According to r²SCAN+rVV10, the reaction SiHCl3(g) + H* → SiHCl2* + HCl(g) (exchange with a surface group; the two bonds swap partners) at a surface Si atom at a step's edge on H/Si(001)-(2×1) with unrebonded SB-type steps (4.73 nm² slab cell) (remark: not checked against measurements) has an activation barrier relative to the adsorbed state of 2.37 eV, a ΔE_TS with reactants at infinite separation as reference of 2.07 eV, a reverse activation energy from the adsorbed products of 1.40 eV and an overall activation energy, largest rise from any state to a later one, with desorption included of 2.37 eV.
According to rev-vdW-DF2//r²SCAN+rVV10, the reaction N-H* + CoCp2 → N-Co(C5H5)* + CpH (CoCp2 = bis(cyclopentadienyl)cobalt) on amorphous Si3N4 with 4.3 NH2 and 4.3 NH per nm² (1.16 nm² cell) (remark: r2SCAN+rVV10 missed its lab check on barriers; a lower path may exist; a spin crossing wasn't calculated; its edge-sharing tetrahedra may be unusually reactive; one patch of a glass that a learned potential made; the slab has a lower form) has an activation energy from the adsorbed state of 1.43 eV and a ΔE‡ relative to the separated reactants of 0.80 eV.
According to r²SCAN+rVV10, the etch step (*O)SiF3 + HCl(g) → *OH + SiClF3(g) (HCl breaking the last Si-O back bond; once the site has reacted with 1 HF) on a-SiO₂ with 4.1 OH/nm² (initial bond lengths at one Si site: Si–F 1.56, 1.57, 1.57 Å, Si–O 1.59 Å, cell area 1.45 nm²) (remark: this method missed its lab check on barriers; one patch of a glass that a learned potential made; one site of one small amorphous model; the surface is metastable, as it has a lower form) has an activation barrier relative to the adsorbed state of 1.28 eV, a saddle-point energy relative to the separated reactants of 0.93 eV and a reverse activation energy from the adsorbed products of 0.89 eV.
At the HSE06-D3(BJ)//r²SCAN+rVV10 level, the reaction O-H* + SiMe3(NMe2) → O-SiMe3* + HNMe2 (first ligand exchange) on monoclinic HfO₂(1̄11) with hydroxyl coverages of 2.3 OH/nm² (terminal) and 2.3 OH/nm² (bridging) (1.31 nm² slab cell) (remark: r2SCAN+rVV10 missed its lab check on barriers; other bonds change too; the barrier may be largely the molecule's release from another site) shows an activation barrier relative to the adsorbed state of 0.81 eV, a ΔE_TS with reactants at infinite separation as reference of -0.51 eV, a reverse activation energy from the adsorbed products of 1.14 eV and an overall activation energy, largest rise from any state to a later one, with desorption included of 0.81 eV.
According to r²SCAN+rVV10, the reaction [C4H9O3P]H* + Mo(NtBu)2(NMe2)2 → [C4H9O3P]Mo(NtBu)2(NMe2)* + HNMe2 (Mo(NtBu)2(NMe2)2 = bis(tert-butylimido)bis(dimethylamido)molybdenum) at a full inhibitor layer of butylphosphonic acid (bound by BuPO3H2 + OH* → PC4H10O3* + H2O; 5.4 per nm²) on a-Al₂O₃ (7.2 OH/nm²) (lateral cell area: 1.11 nm²) (remark: not checked against measurements; crowded by its periodic images; one patch of a glass that a learned potential made; the reference layer relaxed to a lower form; the slab has a lower form) has an activation energy from the adsorbed state of 1.17 eV.
At the r²SCAN+rVV10 level, the reaction SiH3(g) + H* → SiH4(g) (abstraction by a radical) at a surface Ge atom next to Si on H-covered Si(001)-2×1 (2.36 nm² slab cell) (remark: this method missed its lab check on barriers; no saddle was found) shows an activation energy from the start of the reaction path of 0.00 eV and an overall activation energy, largest rise from any state to a later one, with desorption included of 0.22 eV.
According to RPBE//r²SCAN+rVV10, the etch step CCl4(g) → CCl3 (on 1 Ge) + Cl (on 1 Ge) (CCl4 breaking its C-Cl bond) on bare Ge(100), with buckled dimers (p(2×2)) (1.28 nm² cell) (remark: not checked against measurements) has an activation barrier relative to the adsorbed state of 0.03 eV, a saddle-point energy relative to the separated reactants of 0.34 eV, an activation barrier in the reverse direction of 2.04 eV and an effective activation energy E_a,eff (largest uphill climb from any state to a later one) of 0.34 eV.
At the optB88-vdW//r²SCAN+rVV10 level, the reaction [C5H4N]* + MoO2Cl2 → Cl* + [C5H4N]MoO2Cl* at a full inhibitor layer of pyridine (bound by pyridine → C5H4N* + H*; 3.8 per nm²) on bare TiSi₂(001) in the C54 phase (lateral cell area: 1.57 nm²) (remark: not checked against measurements; from a constrained structure, not a true saddle; the adsorbed precursor is ionized, so this holds only at about one per cell; the slab has a lower form) shows an activation energy from the adsorbed state of 1.14 eV.
According to optB88-vdW//r²SCAN+rVV10, the reaction Ru(chd)(CO)3 → C9H7O3Ru* + H* (by C-H scission, on the surface's metal atoms; Ru(chd)(CO)3 = tricarbonyl(1,3-cyclohexadiene)ruthenium) at a full inhibitor layer of pyridine (bound by pyridine → C5H4N* + ½ H2; 4.5 per nm²) on clean TiN(100) surface (lateral cell area: 1.78 nm²) (remark: not checked against measurements; from a constrained structure, not a true saddle; its electronic state is in doubt) has an activation energy from the adsorbed state of 3.65 eV.
At the PBE0-D3(BJ) on r²SCAN+rVV10 geometries level, the reaction Si-O + H2O → Si-OH + H-O of one molecule with one Si-O bond in amorphous Hf2Si2O5N2 (at one 1.59 Å bond picked as typical, with the attacked Si bonded to 3 O and 1 N, and the leaving O to 2 Si at an angle of 171° to the bond) (remark: barely checked against measurements; a learned potential made the glass; other bonds change too; probably about 0.2 eV too low, to judge by coupled cluster on molecules; the search is unsure in glasses with a metal; the highest of 2 saddles; includes the molecule's move from another atom, where it may react more easily; the attacked bond doesn't fully break; a higher saddle may lie on the way) shows an E_a (from the molecule's lowest state next to the bond) of 2.80 eV.
At the rev-vdW-DF2//r²SCAN+rVV10 level, the reaction C2H2(g) → C2H2* (addition to dangling bonds; one C atom bonds to the bare site) at a bare C atom on otherwise H-passivated C(111) diamond surface (H adsorbed on a neighbouring C atom, 0.88 nm² slab cell) (remark: r2SCAN+rVV10 missed its lab check on barriers) shows an activation barrier relative to the adsorbed state of 0.24 eV, a ΔE_TS with reactants at infinite separation as reference of 0.03 eV, a ΔE‡_rev of 0.98 eV and a maximum uphill energy along the reaction pathway, from any state to any later one of 0.24 eV.